Q: What does r2SCAN give for Pt5GaSn in P4/mmm?
A: The volume per atom is 16.4 Å^3/atom.